Calculated properties

When the etch step H2O2(g) → H2O (near the surface, with no covalent bond to it) + O (on its neighbour Si), with the surface's Si-Si parted (the first reaction of H2O2 near the C-Si dimer bond of (*Si)2(*SiH)CH; C in place of the reacting Si atom) on Si(100)-(2×1) slab fully H-capped at the dimers, one H per dimer atom (lateral cell area of 1.18 nm²) is calculated with HSE06-D3(BJ)//r²SCAN+rVV10 (remark: not checked against measurements), the energy of adsorption before the reaction step (negative if bound) is -0.34 eV and the reaction energy from the separated reactants to the product is -1.91 eV.
We ran r²SCAN+rVV10 on the reaction O-GaEt2* + NH3 → O-GaEt(NH2)* + C2H6 (co-reactant's ligand exchange; following O-H* + GaEt3 → O-GaEt2* + C2H6; the grafted Ga is bonded to one O and one OH of the surface) on α-cristobalite SiO2(101) terminated by 4.9 non-geminal single silanol groups per nm² (1.63 nm² slab cell) (remark: not checked against measurements) and found that its energy of adsorption before reaction, with negative values for bound states is -1.01 eV, its reaction energy with both reactants and products at infinite separation is -0.36 eV, its energy change from the separated reactants to the separated products, at the energetically preferred site found is -0.85 eV, its reaction energy ΔE, separated reactants → adsorbed products (before desorption) is -0.70 eV and its ΔE_des of the gaseous product is 0.33 eV.